* tetragonal Ca<sub>2</sub>TiO<sub>4</sub> (P4<sub>1</sub>22): N12 mean electron effective mass 1.63 m_e
* tetragonal B<sub>2</sub>PAs (I-42d), under uniaxial strain of +1.6% in the [001] direction, other dimensions fixed: r2SCAN+rVV10 mean electron effective mass 0.29 m_e
* monoclinic CsAgAu<sub>2</sub>Se<sub>2</sub> (C2/m), under biaxial strain of -0.8% in the (001) plane: r2SCAN meta-GGA (remark: doubtful) mean electron effective mass 0.38 m_e
* tetragonal PbMoO<sub>4</sub> (lead molybdate) (I4<sub>1</sub>/a), under 16 GPa: HSE06 hybrid DFT mean electron effective mass 0.88 m_e